First-principles data

a shorted capacitor of tetragonal (P4mm) PbTiO3 (001) between SrO-ended SrRuO3(001) electrodes, 17 cation planes thick, ending in TiO2, at -1% biaxial strain, cubic perovskite SrRuO3 strained to fit the film, abrupt single-domain model, at the interface that the polarization points toward by r2SCAN+rVV10 (remark: not checked against measurements) → vertical distance between the outermost film cations and the electrode's surface plane 1.94 Å, Δz<sub>buckling</sub> (first electrode layer) 0.24 Å, net Bader charge on the half of the electrode adjacent to the interface 0.13 e/nm², average atoms-in-molecules (AIM) charge q(O) of the film's outermost oxygen -1.28 e, height of the film's outermost O atom relative to its last cation plane -0.17 Å
orthorhombic (Pca2_1) Hf<sub>0.5</sub>Zr<sub>0.5</sub>O<sub>2</sub>(111) ferroelectric capacitor with Ru(0001) electrodes at zero bias, 6 cation planes thick, ordered alloy, hcp Ru strained to fit the film, abrupt single-domain model, polarization counted from cubic fluorite, with Y in place of all the outermost cations and 1/2 O removed for each outermost cation at its top interface, polarized toward the top interface, at the interface that the polarization points away from by r2SCAN+rVV10 (remark: not checked against measurements) → vertical distance between the outermost film cations and the electrode's surface plane 2.89 Å, Δz<sub>buckling</sub> (first electrode layer) 0.15 Å, net Bader charge on the half of the electrode adjacent to the interface 1.34 e/nm², average atoms-in-molecules (AIM) charge q(O) of the film's outermost oxygen -1.24 e, height of the film's outermost O atom relative to its last cation plane 0.98 Å
shorted capacitor of monoclinic (P21/c) HfO2 (001) between Ti-ended TiN(111) electrodes, 8 cation planes thick, clamped to the polar phase's lattice, twofold axis a along the polar phase's long axis, rock-salt TiN strained to fit the film, abrupt single-domain model, at the wider of its two interfaces by r2SCAN+rVV10 (remark: not checked against measurements; the film reconstructed here) → vertical distance between the outermost film cations and the electrode's surface plane 2.69 Å, Δz<sub>buckling</sub> (first electrode layer) 0.24 Å, net Bader charge on the half of the electrode adjacent to the interface 6.26 e/nm², average atoms-in-molecules (AIM) charge q(O) of the film's outermost oxygen -1.39 e, height of the film's outermost O atom relative to its last cation plane 1.68 Å
BaTiO<sub>3</sub>(001) thin-film capacitor (polar tetragonal P4mm phase) with Ir-terminated IrAl(001) electrodes at zero bias (short circuit), 16 cation planes thick, ending in TiO2 below and BaO above, CsCl-type IrAl strained to fit the film, abrupt single-domain model, polarized away from the top interface, at the interface that the polarization points toward by r2SCAN+rVV10 (remark: not checked against measurements; the electrode is strained by up to 6.2%) → vertical distance between the outermost film cations and the electrode's surface plane 1.94 Å, Δz<sub>buckling</sub> (first electrode layer) 0.01 Å, net Bader charge on the half of the electrode adjacent to the interface 0.53 e/nm², average atoms-in-molecules (AIM) charge q(O) of the film's outermost oxygen -1.17 e, height of the film's outermost O atom relative to its last cation plane -0.13 Å
orthorhombic (Pca2_1) Hf<sub>0.5</sub>Zr<sub>0.5</sub>O<sub>2</sub>(001) ferroelectric capacitor with W(110) electrodes at zero bias, 8 cation planes thick, ordered alloy, bcc W strained to fit the film, abrupt single-domain model, polarization counted from cubic fluorite, with 1/6 O removed for each outermost cation at its top interface, polarized toward the top interface, at the interface that the polarization points away from by r2SCAN+rVV10 (remark: not checked against measurements) → vertical distance between the outermost film cations and the electrode's surface plane 2.80 Å, Δz<sub>buckling</sub> (first electrode layer) 0.23 Å, net Bader charge on the half of the electrode adjacent to the interface 3.23 e/nm², average atoms-in-molecules (AIM) charge q(O) of the film's outermost oxygen -1.25 e, height of the film's outermost O atom relative to its last cation plane 1.48 Å
short-circuited NiAl(001)/AlN(0001)/NiAl(001) capacitor with a wurtzite film and Al-terminated electrodes, 8 cation planes thick, CsCl-type NiAl strained to fit the film, abrupt single-domain model, at the interface that the polarization points away from by r2SCAN+rVV10 (remark: not checked against measurements; the electrode is strained by up to 6.0%) → vertical distance between the outermost film cations and the electrode's surface plane 2.55 Å, Δz<sub>buckling</sub> (first electrode layer) 0.24 Å, net Bader charge on the half of the electrode adjacent to the interface 7.21 e/nm², average atoms-in-molecules (AIM) charge q(N) of the film's outermost nitrogen -2.41 e, height of the film's outermost N atom relative to its last cation plane 0.74 Å
a shorted capacitor of tetragonal (P4mm) BaTiO3 (001) between Pt(001) electrodes, 16 cation planes thick, ending in TiO2 below and BaO above, fcc Pt strained to fit the film, abrupt single-domain model, polarized toward the top interface, at the interface that the polarization points away from by r2SCAN+rVV10 (remark: not checked against measurements) → vertical distance between the outermost film cations and the electrode's surface plane 2.18 Å, Δz<sub>buckling</sub> (first electrode layer) 0.00 Å, net Bader charge on the half of the electrode adjacent to the interface 0.49 e/nm², average atoms-in-molecules (AIM) charge q(O) of the film's outermost oxygen -1.14 e, height of the film's outermost O atom relative to its last cation plane 0.07 Å
orthorhombic (Pca2_1) Hf<sub>0.5</sub>Zr<sub>0.5</sub>O<sub>2</sub>(001) ferroelectric capacitor with V(110) electrodes at zero bias, 8 cation planes thick, ordered alloy, bcc V strained to fit the film, abrupt single-domain model, polarization counted from cubic fluorite, at the interface that the polarization points away from by r2SCAN+rVV10 (remark: not checked against measurements) → vertical distance between the outermost film cations and the electrode's surface plane 2.70 Å, Δz<sub>buckling</sub> (first electrode layer) 0.31 Å, net Bader charge on the half of the electrode adjacent to the interface 4.70 e/nm², average atoms-in-molecules (AIM) charge q(O) of the film's outermost oxygen -1.36 e, height of the film's outermost O atom relative to its last cation plane 1.46 Å
orthorhombic (Pca2_1) Hf<sub>0.5</sub>Zr<sub>0.5</sub>O<sub>2</sub>(111) ferroelectric capacitor with Ti(0001) electrodes at zero bias, 6 cation planes thick, ordered alloy, hcp Ti strained to fit the film, abrupt single-domain model, polarization counted from cubic fluorite, at the interface that the polarization points away from by r2SCAN+rVV10 (remark: not checked against measurements; the electrode is strained by up to 7.9%; an electrode reconstructed) → vertical distance between the outermost film cations and the electrode's surface plane 2.98 Å, Δz<sub>buckling</sub> (first electrode layer) 1.64 Å, net Bader charge on the half of the electrode adjacent to the interface 4.20 e/nm², average atoms-in-molecules (AIM) charge q(O) of the film's outermost oxygen -1.38 e, height of the film's outermost O atom relative to its last cation plane 1.49 Å
a shorted capacitor of polar (Pca21) ZrO2 (001) between O-ended RuO2(100) electrodes, 8 cation planes thick, rutile RuO2 strained to fit the film, abrupt single-domain model, polarization counted from cubic fluorite, polarity named as it started, at the interface that the polarization points toward by r2SCAN+rVV10 (remark: not checked against measurements; the film's middle turned into the tetragonal phase; an electrode reconstructed; the film reconstructed here) → vertical distance between the outermost film cations and the electrode's surface plane 1.54 Å, Δz<sub>buckling</sub> (first electrode layer) 0.84 Å, net Bader charge on the half of the electrode adjacent to the interface -1.60 e/nm², average atoms-in-molecules (AIM) charge q(O) of the film's outermost oxygen -1.11 e, height of the film's outermost O atom relative to its last cation plane 1.47 Å
short-circuited TiN(111)/Al<sub>0.67</sub>Sc<sub>0.33</sub>N(0001)/TiN(111) capacitor with a wurtzite film and Ti-terminated electrodes, 8 cation planes thick, ordered alloy with zigzag chains of the rarer cation, rock-salt TiN strained to fit the film, single domain, with 1/3 N added for each outermost cation at its top interface, polarized away from the top interface, at the interface that the polarization points toward by r2SCAN+rVV10 (remark: not checked against measurements; the electrode is strained by up to 5.6%; an interface reacted) → vertical distance between the outermost film cations and the electrode's surface plane 2.62 Å, Δz<sub>buckling</sub> (first electrode layer) 0.20 Å, net Bader charge on the half of the electrode adjacent to the interface -0.13 e/nm², average atoms-in-molecules (AIM) charge q(N) of the film's outermost nitrogen -2.23 e, height of the film's outermost N atom relative to its last cation plane -0.55 Å
tetragonal PbTiO<sub>3</sub>(001) thin film (space group P4mm) with vanadium (001) top and bottom electrodes shorted together, 16 cation planes thick, ending in TiO2 below and PbO above, bcc V strained to fit the film, abrupt single-domain model, polarized toward the top interface, at the interface that the polarization points toward by r2SCAN+rVV10 (remark: not checked against measurements; the electrode is strained by up to 7.9%) → vertical distance between the outermost film cations and the electrode's surface plane 2.27 Å, Δz<sub>buckling</sub> (first electrode layer) 0.77 Å, net Bader charge on the half of the electrode adjacent to the interface 2.69 e/nm², average atoms-in-molecules (AIM) charge q(O) of the film's outermost oxygen -1.25 e, height of the film's outermost O atom relative to its last cation plane -0.09 Å
wurtzite GaN(0001) sandwiched between short-circuited N-terminated MoN(0001) electrodes, 8 cation planes thick, NiAs-type MoN strained to fit the film, abrupt single-domain model, at the interface that the polarization points toward by r2SCAN+rVV10 (remark: not checked against measurements; an electrode reconstructed) → vertical distance between the outermost film cations and the electrode's surface plane 1.83 Å, Δz<sub>buckling</sub> (first electrode layer) 0.01 Å, net Bader charge on the half of the electrode adjacent to the interface -6.16 e/nm², average atoms-in-molecules (AIM) charge q(N) of the film's outermost nitrogen -1.58 e, height of the film's outermost N atom relative to its last cation plane -0.69 Å
MoN/o-ZrO<sub>2</sub>/MoN stack in short circuit ((001)-oriented Pca2_1 film, N-terminated (0001) electrodes), 8 cation planes thick, NiAs-type MoN strained to fit the film, abrupt single-domain model, polarization counted from cubic fluorite, at the interface that the polarization points toward by r2SCAN+rVV10 (remark: not checked against measurements; the electrode is strained by up to 7.6%; an electrode reconstructed; the film reconstructed here) → vertical distance between the outermost film cations and the electrode's surface plane 1.79 Å, Δz<sub>buckling</sub> (first electrode layer) 0.30 Å, net Bader charge on the half of the electrode adjacent to the interface -4.73 e/nm², average atoms-in-molecules (AIM) charge q(O) of the film's outermost oxygen -1.06 e, height of the film's outermost O atom relative to its last cation plane 0.45 Å
a shorted capacitor of monoclinic (P21/c) Hf0.5Zr0.5O2 (001) between Mo(110) electrodes, 8 cation planes thick, ordered alloy, clamped to the polar phase's lattice, twofold axis a along the polar phase's long axis, bcc Mo strained to fit the film, abrupt single-domain model, at the wider of its two interfaces by r2SCAN+rVV10 (remark: not checked against measurements) → vertical distance between the outermost film cations and the electrode's surface plane 2.76 Å, Δz<sub>buckling</sub> (first electrode layer) 0.30 Å, net Bader charge on the half of the electrode adjacent to the interface 1.46 e/nm², average atoms-in-molecules (AIM) charge q(O) of the film's outermost oxygen -1.27 e, height of the film's outermost O atom relative to its last cation plane 1.27 Å
ferroelectric orthorhombic (Pca2_1) ZrO<sub>2</sub>(111) sandwiched between short-circuited Ir(111) electrodes, 6 cation planes thick, fcc Ir strained to fit the film, abrupt single-domain model, polarization counted from cubic fluorite, at the interface that the polarization points toward by r2SCAN+rVV10 (remark: not checked against measurements) → vertical distance between the outermost film cations and the electrode's surface plane 2.76 Å, Δz<sub>buckling</sub> (first electrode layer) 0.17 Å, net Bader charge on the half of the electrode adjacent to the interface -1.38 e/nm², average atoms-in-molecules (AIM) charge q(O) of the film's outermost oxygen -1.24 e, height of the film's outermost O atom relative to its last cation plane 0.78 Å
orthorhombic (Pca2_1) ZrO<sub>2</sub>(001) ferroelectric capacitor with Mo(110) electrodes at zero bias, 8 cation planes thick, bcc Mo strained to fit the film, abrupt single-domain model, polarization counted from cubic fluorite, at the interface that the polarization points away from by r2SCAN+rVV10 (remark: not checked against measurements) → vertical distance between the outermost film cations and the electrode's surface plane 2.79 Å, Δz<sub>buckling</sub> (first electrode layer) 0.28 Å, net Bader charge on the half of the electrode adjacent to the interface 3.06 e/nm², average atoms-in-molecules (AIM) charge q(O) of the film's outermost oxygen -1.25 e, height of the film's outermost O atom relative to its last cation plane 1.49 Å
wurtzite Al<sub>0.67</sub>Sc<sub>0.33</sub>N(0001) thin-film capacitor with its top and bottom Cu(111) electrodes shorted together, 8 cation planes thick, ordered alloy with zigzag chains of the rarer cation, fcc Cu strained to fit the film, abrupt single-domain model, at the interface that the polarization points toward by r2SCAN+rVV10 (remark: not checked against measurements) → vertical distance between the outermost film cations and the electrode's surface plane 2.44 Å, Δz<sub>buckling</sub> (first electrode layer) 0.46 Å, net Bader charge on the half of the electrode adjacent to the interface -4.27 e/nm², average atoms-in-molecules (AIM) charge q(N) of the film's outermost nitrogen -2.22 e, height of the film's outermost N atom relative to its last cation plane -0.50 Å
short-circuited CoSi<sub>2</sub>(001)/AlN(0001)/CoSi<sub>2</sub>(001) capacitor with a wurtzite film and Si-terminated electrodes, 8 cation planes thick, fluorite-type CoSi2 strained to fit the film, abrupt single-domain model, at the interface that the polarization points toward by r2SCAN+rVV10 (remark: not checked against measurements; an electrode reconstructed) → vertical distance between the outermost film cations and the electrode's surface plane 2.48 Å, Δz<sub>buckling</sub> (first electrode layer) 0.10 Å, net Bader charge on the half of the electrode adjacent to the interface -5.68 e/nm², average atoms-in-molecules (AIM) charge q(N) of the film's outermost nitrogen -2.40 e, height of the film's outermost N atom relative to its last cation plane -0.58 Å
orthorhombic (Pca2_1) Hf<sub>0.5</sub>Zr<sub>0.5</sub>O<sub>2</sub>(001) ferroelectric capacitor with Au(111) electrodes at zero bias, 8 cation planes thick, ordered alloy, fcc Au strained to fit the film, abrupt single-domain model, polarization counted from cubic fluorite, at the interface that the polarization points toward by r2SCAN+rVV10 (remark: not checked against measurements; an electrode reconstructed) → vertical distance between the outermost film cations and the electrode's surface plane 2.68 Å, Δz<sub>buckling</sub> (first electrode layer) 0.56 Å, net Bader charge on the half of the electrode adjacent to the interface -2.34 e/nm², average atoms-in-molecules (AIM) charge q(O) of the film's outermost oxygen -1.26 e, height of the film's outermost O atom relative to its last cation plane 0.37 Å
a shorted capacitor of polar (Pca21) Hf0.5Zr0.5O2 (001) between Si-ended CoSi2(001) electrodes, 4 cation planes thick, ordered alloy, fluorite-type CoSi2 strained to fit the film, abrupt single-domain model, polarization counted from cubic fluorite, at the interface that the polarization points toward by r2SCAN+rVV10 (remark: not checked against measurements; the electrode is strained by up to 5.1%) → vertical distance between the outermost film cations and the electrode's surface plane 2.31 Å, Δz<sub>buckling</sub> (first electrode layer) 0.07 Å, net Bader charge on the half of the electrode adjacent to the interface 1.60 e/nm², average atoms-in-molecules (AIM) charge q(O) of the film's outermost oxygen -1.49 e, height of the film's outermost O atom relative to its last cation plane 0.62 Å
WN/o-Hf<sub>0.5</sub>Zr<sub>0.5</sub>O<sub>2</sub>/WN stack in short circuit ((001)-oriented Pca2_1 film, W-terminated (0001) electrodes), 8 cation planes thick, ordered alloy, NiAs-type WN strained to fit the film, abrupt single-domain model, polarization counted from cubic fluorite, at the interface that the polarization points toward by r2SCAN+rVV10 (remark: not checked against measurements; the electrode is strained by up to 7.2%) → vertical distance between the outermost film cations and the electrode's surface plane 2.62 Å, Δz<sub>buckling</sub> (first electrode layer) 0.10 Å, net Bader charge on the half of the electrode adjacent to the interface -0.36 e/nm², average atoms-in-molecules (AIM) charge q(O) of the film's outermost oxygen -1.23 e, height of the film's outermost O atom relative to its last cation plane 0.53 Å
a shorted capacitor of wurtzite Al0.67Sc0.33N (0001) between Pt(111) electrodes, 8 cation planes thick, ordered alloy with zigzag chains of the rarer cation, fcc Pt strained to fit the film, abrupt single-domain model, with 1/3 N added for each outermost cation at its top interface, polarized away from the top interface, at the interface that the polarization points toward by r2SCAN+rVV10 (remark: not checked against measurements) → vertical distance between the outermost film cations and the electrode's surface plane 2.41 Å, Δz<sub>buckling</sub> (first electrode layer) 0.10 Å, net Bader charge on the half of the electrode adjacent to the interface -5.17 e/nm², average atoms-in-molecules (AIM) charge q(N) of the film's outermost nitrogen -2.17 e, height of the film's outermost N atom relative to its last cation plane -0.43 Å
a shorted capacitor of wurtzite Al0.67Sc0.33N (0001) between Ir(111) electrodes, 8 cation planes thick, ordered alloy with zigzag chains of the rarer cation, fcc Ir strained to fit the film, abrupt single-domain model, at the interface that the polarization points toward by r2SCAN+rVV10 (remark: not checked against measurements) → vertical distance between the outermost film cations and the electrode's surface plane 2.40 Å, Δz<sub>buckling</sub> (first electrode layer) 0.17 Å, net Bader charge on the half of the electrode adjacent to the interface -5.16 e/nm², average atoms-in-molecules (AIM) charge q(N) of the film's outermost nitrogen -2.18 e, height of the film's outermost N atom relative to its last cation plane -0.33 Å